First-principles data

At the PBE+D3(BJ) level, In2GaAlSe6 [Cm] (remark: doubtful: it includes the strain energy of another functional's geometry) shows a formation energy of -0.6 eV per atom.
At the r2SCAN level, Ag2CoSnO4 [C2/m] (in the ferromagnetic phase) (remark: doubtful: it includes the strain energy of another functional's geometry) shows a formation energy of -1.1 eV per atom.
According to PBE+U, Mn4Sn4O13 [F-43m] has a formation energy of -1.7 eV per atom.
At the PBE level, LuTaO4 [P21] shows a formation energy of -3.2 eV per atom.
According to PBE, CuWO3 [Pm-3m] has a formation energy of -1.3 eV per atom.
At the PBEsol level, InGaS3 [R32] (remark: doubtful: it includes the strain energy of another functional's geometry) shows a formation energy of -0.5 eV per atom.
At the PBEsol level, InGa2AlS6 [R3] shows a formation energy of -0.7 eV per atom.
According to PET-MAD-S 1.6 (machine-learned potential), HfSnS4 [P-4m2] has a formation energy of -0.9 eV per atom.
According to LDA, MgSn4S3Se2 [Cm] (remark: doubtful: it includes the strain energy of another functional's geometry) has a formation energy of -0.6 eV per atom.
At the PBE level, Hf3GeO8 [P4/mmm] shows a formation energy of -2.7 eV per atom.
According to SevenNet-l3i5 (machine-learned potential), Ge5S3Te2 [R-3m] has a formation energy of -0.1 eV per atom.
According to PBE, Ta3CoPt2Al3 [P-62c] has a formation energy of -0.6 eV per atom.